DFT results

## Al<sub>6</sub>Pt<sub>6</sub>W (No. 8), -1% (001) biaxial strain
r²SCAN results
calculated band gap: 0.00 eV

## CoNiRu (No. 8), +1.2% (100) biaxial strain
GGA-PBEsol results
calculated band gap: 0.00 eV

## AsGa<sub>2</sub>N (No. 160), sheared by +2.25% between the [11-20] and [0001] axes
r2SCAN+D3(BJ)-ATM results
calculated band gap: 0.00 eV

## ordered In<sub>0.4</sub>Ga<sub>0.4</sub>Al<sub>0.2</sub>P (No. 22)
HSE results
calculated band gap: 2.23 eV